DFT results

At the DFT-HSE06 level, mercury at the aluminum position in NiAs-type AlAs in P63/mmc (1/18 substitution) shows a density of states within about 0.4 eV of the Fermi energy of 0.166 states/eV per atom.

According to SevenNet-0 (machine-learned potential), a 2D sheet of NbS4Se2Sn2 in C2/m (1 layer thick) (remark: doubtful: it includes the strain energy of another functional's geometry) has an E_f of -0.6 eV/atom.

According to optPBE-vdW, cadmium at the indium position (11-fold site) in In4Ni2Sc3 in P-6 (1/12 substitution) has a density of states within about 0.4 eV of the Fermi energy of 0.480 states/eV per atom.

At the vdW-DF2 level, RuPd8 in I4/mmm shows a density of states within about 0.4 eV of the Fermi energy of 1.475 states/eV per atom, a near-EF spin polarization of -6.82 % and a largest local magnetic moment (spin contribution) of 2.196 μB.

According to MACE-MPA-0 (machine-learned potential), a neutral palladium monovacancy (next to 8 Cu and 4 Pd) in Cu5Pd3 in Cmmm (Cu-rich environment, 32 atoms per supercell) has an energy of formation of 1.0 eV.

At the DFT-PBEsol level, the (010) surface plane of PtPu2 in Pnma (8.2 Å slab) shows an average nearest-neighbor distance of 2.824 Å, a height difference between the highest and lowest nuclei in the film of 6.756 Å and a minimum distance between any two atoms of 2.816 Å.

At the DFT-r2SCAN level, a neutral carbon self-interstitial in CN5NbTi5 in P3m1 (simulation box of 48 atoms) shows a largest displacement of a host atom of 0.238 Å.

At the DFT-PBEsol level, AgLaY4 in P4/mmm shows a calculated band-gap energy of 0.0 eV.

According to optPBE-vdW, CrNa2O4 in I-42m (remark: doubtful: it includes the strain energy of another functional's geometry) has an E_f of -2.1 eV/atom. Measurements on CrNa2O4 (Cmcm) find a formation enthalpy of -1342.2 kJ/mol (298 K).

At the DFT-r2SCAN level, the (010) surface plane of Ba2Bi2Ge in C2/m (6.9 Å slab) shows a surface formation energy of 0.5 J/m^2.

According to MACE-MPA-0 (machine-learned potential), the (001) surface of BaCuGa2 in Cmcm (3.5 Å film) has a surface formation energy of 0.8 J/m^2.

According to HSE03+SOC, the (010) surface plane of CsIn2O2Rb in Cm (3.6 Å slab) (remark: doubtful: it includes the strain energy of another functional's geometry) has a surface formation energy of 0.2 J/m^2.

According to vdW-DF2, the (11-20) surface plane of C2SSbZr4 in P-6m2 (8.5 Å slab) has a density of states within about 0.2 eV of the Fermi energy of 0.548 states/eV per atom.

According to HISS, Au2Ir6TaY7 in Imm2 (two solute atoms far from each other) (remark: doubtful: it includes the strain energy of another functional's geometry) has a defect–defect interaction energy (negative if attractive) of -0.474 eV.

At the DFT-PBEsol level, Mn3NSn in Cmcm shows a net spin moment of 1.2 Bohr magnetons per atom. In experiments on Mn3NSn (perovskite, Pm-3m), the saturation moment per atom is 0.396 μB (ferromagnetic, per Mn atom).

According to DFT-PBEsol, the (010) surface of Cd3Zn2S3Te2 in Cm (8.3 Å film) has an E_vac − E_CBM of 3.9 eV.